Computed values

AgCr(PO$_4$)$_2$ (space group P$\bar{1}$, no. 2)
functional: r2SCAN+U
free-carrier plasma frequency: 0.25 eV
rms electron group velocity at E$_F$: 1.00 ×10⁵ m/s
product of resistivity and mean free path: 903 ×10⁻¹⁶ Ω m²
minimum unscreened plasma frequency: 0.19 eV
ħω_p (max): 0.31 eV
resistivity × MFP along the best axis: 613 ×10⁻¹⁶ Ω m²

MgAuIn$_2$ (space group Cmcm, no. 63)
functional: DFT (r2SCAN)
free-carrier plasma frequency: 5.84 eV
rms electron group velocity at E$_F$: 9.10 ×10⁵ m/s
product of resistivity and mean free path: 14.7 ×10⁻¹⁶ Ω m²
minimum unscreened plasma frequency: 4.86 eV
ħω_p (max): 6.53 eV
resistivity × MFP along the best axis: 12.7 ×10⁻¹⁶ Ω m²

CaCu$_2$ (space group Imma, no. 74)
functional: DFT (r2SCAN)
free-carrier plasma frequency: 4.99 eV
rms electron group velocity at E$_F$: 7.05 ×10⁵ m/s
product of resistivity and mean free path: 14.4 ×10⁻¹⁶ Ω m²
minimum unscreened plasma frequency: 4.47 eV
ħω_p (max): 5.55 eV
resistivity × MFP along the best axis: 11.7 ×10⁻¹⁶ Ω m²

Cu$_3$Au$_7$Al$_2$ (space group P$\bar{1}$, no. 2)
functional: DFT (r2SCAN)
free-carrier plasma frequency: 5.77 eV
rms electron group velocity at E$_F$: 9.02 ×10⁵ m/s
product of resistivity and mean free path: 13.9 ×10⁻¹⁶ Ω m²
minimum unscreened plasma frequency: 4.64 eV
ħω_p (max): 6.31 eV
resistivity × MFP along the best axis: 11.6 ×10⁻¹⁶ Ω m²

Ag3FeBr2F6 (space group C2)
functional: r2SCAN+U
free-carrier plasma frequency: 0.77 eV
rms electron group velocity at E$_F$: 1.08 ×10⁵ m/s
product of resistivity and mean free path: 106 ×10⁻¹⁶ Ω m²
minimum unscreened plasma frequency: 0.45 eV
ħω_p (max): 0.94 eV
resistivity × MFP along the best axis: 79.8 ×10⁻¹⁶ Ω m²

BiCuIn$_4$Se$_8$ (space group R3m, no. 160)
functional: r2SCAN+rVV10
free-carrier plasma frequency: 0.29 eV
rms electron group velocity at E$_F$: 1.99 ×10⁵ m/s

L12 DyAl$_3$
functional: DFT (r2SCAN)
free-carrier plasma frequency: 6.13 eV
rms electron group velocity at E$_F$: 10.3 ×10⁵ m/s
product of resistivity and mean free path: 14.1 ×10⁻¹⁶ Ω m²

TiPd$_2$Zn (space group I4/mmm, no. 139)
functional: DFT (r2SCAN)
free-carrier plasma frequency: 1.76 eV
rms electron group velocity at E$_F$: 2.47 ×10⁵ m/s
product of resistivity and mean free path: 53.3 ×10⁻¹⁶ Ω m²
minimum unscreened plasma frequency: 1.68 eV
ħω_p (max): 1.80 eV
resistivity × MFP along the best axis: 43.2 ×10⁻¹⁶ Ω m²

Y2PdGa6 (space group P-3m1)
functional: DFT (r2SCAN)
free-carrier plasma frequency: 4.22 eV
rms electron group velocity at E$_F$: 5.83 ×10⁵ m/s
product of resistivity and mean free path: 17.4 ×10⁻¹⁶ Ω m²
minimum unscreened plasma frequency: 3.83 eV
ħω_p (max): 4.40 eV
resistivity × MFP along the best axis: 16.9 ×10⁻¹⁶ Ω m²

La5Si2As (space group I4/mcm)
functional: DFT (r2SCAN)
free-carrier plasma frequency: 2.01 eV
rms electron group velocity at E$_F$: 2.60 ×10⁵ m/s
product of resistivity and mean free path: 33.6 ×10⁻¹⁶ Ω m²
minimum unscreened plasma frequency: 1.89 eV
ħω_p (max): 2.07 eV
resistivity × MFP along the best axis: 31.3 ×10⁻¹⁶ Ω m²

NbW$_5$Mo$_6$ (space group Immm, no. 71)
functional: DFT (r2SCAN)
free-carrier plasma frequency: 6.25 eV
rms electron group velocity at E$_F$: 7.32 ×10⁵ m/s
product of resistivity and mean free path: 9.92 ×10⁻¹⁶ Ω m²
minimum unscreened plasma frequency: 6.10 eV
ħω_p (max): 6.36 eV
resistivity × MFP along the best axis: 9.57 ×10⁻¹⁶ Ω m²

Rb$_6$Mn$_2$CrCl$_{12}$ (space group I4/mmm, no. 139)
functional: r2SCAN+U+rVV10
free-carrier plasma frequency: 0.92 eV
rms electron group velocity at E$_F$: 5.14 ×10⁵ m/s
product of resistivity and mean free path: 307 ×10⁻¹⁶ Ω m²
minimum unscreened plasma frequency: 0.00 eV
ħω_p (max): 1.13 eV
resistivity × MFP along the best axis: 205 ×10⁻¹⁶ Ω m²

Y$_6$C$_3$Cl$_5$ (space group C2/m, no. 12)
functional: DFT (r2SCAN)
free-carrier plasma frequency: 2.09 eV
rms electron group velocity at E$_F$: 4.66 ×10⁵ m/s
product of resistivity and mean free path: 54.4 ×10⁻¹⁶ Ω m²
minimum unscreened plasma frequency: 0.64 eV
ħω_p (max): 2.77 eV
resistivity × MFP along the best axis: 30.3 ×10⁻¹⁶ Ω m²

Y3Pd5Ag (space group P63/mcm)
functional: DFT (r2SCAN)
free-carrier plasma frequency: 4.30 eV
rms electron group velocity at E$_F$: 5.68 ×10⁵ m/s
product of resistivity and mean free path: 16.1 ×10⁻¹⁶ Ω m²
minimum unscreened plasma frequency: 4.16 eV
ħω_p (max): 4.57 eV
resistivity × MFP along the best axis: 14.5 ×10⁻¹⁶ Ω m²

CoRh$_4$ZnGa$_2$ (space group P4/mmm, no. 123)
functional: DFT (r2SCAN)
free-carrier plasma frequency: 4.32 eV
rms electron group velocity at E$_F$: 5.43 ×10⁵ m/s
product of resistivity and mean free path: 18.4 ×10⁻¹⁶ Ω m²
minimum unscreened plasma frequency: 4.10 eV
ħω_p (max): 4.42 eV
resistivity × MFP along the best axis: 17.1 ×10⁻¹⁶ Ω m²

MoMnCo4 (space group F-43m)
functional: DFT (r2SCAN)
free-carrier plasma frequency: 3.15 eV
rms electron group velocity at E$_F$: 2.20 ×10⁵ m/s
product of resistivity and mean free path: 12.5 ×10⁻¹⁶ Ω m²
spin polarization of the current: 44 %

NiS (space group P6$_3$/m, no. 176)
functional: DFT (r2SCAN)
free-carrier plasma frequency: 3.02 eV
rms electron group velocity at E$_F$: 3.66 ×10⁵ m/s
product of resistivity and mean free path: 20.5 ×10⁻¹⁶ Ω m²
minimum unscreened plasma frequency: 2.43 eV
ħω_p (max): 3.93 eV
resistivity × MFP along the best axis: 11.6 ×10⁻¹⁶ Ω m²

SrNb$_4$Se$_8$ (space group C2/m, no. 12)
functional: r2SCAN+rVV10
free-carrier plasma frequency: 0.33 eV
rms electron group velocity at E$_F$: 1.52 ×10⁵ m/s
product of resistivity and mean free path: 767 ×10⁻¹⁶ Ω m²
minimum unscreened plasma frequency: 0.18 eV
ħω_p (max): 0.43 eV
resistivity × MFP along the best axis: 432 ×10⁻¹⁶ Ω m²

TaRu$_3$Al$_2$ (space group P4/mmm, no. 123)
functional: DFT (r2SCAN)
free-carrier plasma frequency: 4.89 eV
rms electron group velocity at E$_F$: 6.42 ×10⁵ m/s
product of resistivity and mean free path: 14.3 ×10⁻¹⁶ Ω m²
minimum unscreened plasma frequency: 4.61 eV
ħω_p (max): 5.02 eV
resistivity × MFP along the best axis: 13.6 ×10⁻¹⁶ Ω m²

Y$_2$InAl (space group P4/mmm, no. 123)
functional: DFT (r2SCAN)
free-carrier plasma frequency: 3.50 eV
rms electron group velocity at E$_F$: 5.10 ×10⁵ m/s
product of resistivity and mean free path: 24.1 ×10⁻¹⁶ Ω m²
minimum unscreened plasma frequency: 3.27 eV
ħω_p (max): 3.62 eV
resistivity × MFP along the best axis: 23.1 ×10⁻¹⁶ Ω m²

La$_2$Cu$_2$Zn (space group Cmmm, no. 65)
functional: DFT (r2SCAN)
free-carrier plasma frequency: 3.96 eV
rms electron group velocity at E$_F$: 4.22 ×10⁵ m/s
product of resistivity and mean free path: 14.7 ×10⁻¹⁶ Ω m²
minimum unscreened plasma frequency: 3.49 eV
ħω_p (max): 4.49 eV
resistivity × MFP along the best axis: 11.5 ×10⁻¹⁶ Ω m²

Y$_4$CuZn$_3$ (space group P4/mmm, no. 123)
functional: DFT (r2SCAN)
free-carrier plasma frequency: 3.76 eV
rms electron group velocity at E$_F$: 3.79 ×10⁵ m/s
product of resistivity and mean free path: 14.3 ×10⁻¹⁶ Ω m²
minimum unscreened plasma frequency: 3.40 eV
ħω_p (max): 3.92 eV
resistivity × MFP along the best axis: 13.3 ×10⁻¹⁶ Ω m²

NiPdGa (space group P4/nmm)
functional: DFT (r2SCAN)
free-carrier plasma frequency: 5.22 eV
rms electron group velocity at E$_F$: 5.28 ×10⁵ m/s
product of resistivity and mean free path: 10.0 ×10⁻¹⁶ Ω m²
minimum unscreened plasma frequency: 4.97 eV
ħω_p (max): 5.35 eV
resistivity × MFP along the best axis: 9.69 ×10⁻¹⁶ Ω m²

UFeSi (space group Pnma, no. 62)
functional: DFT (r2SCAN)
free-carrier plasma frequency: 2.49 eV
rms electron group velocity at E$_F$: 2.38 ×10⁵ m/s
product of resistivity and mean free path: 21.3 ×10⁻¹⁶ Ω m²
minimum unscreened plasma frequency: 2.21 eV
ħω_p (max): 2.65 eV
resistivity × MFP along the best axis: 19.7 ×10⁻¹⁶ Ω m²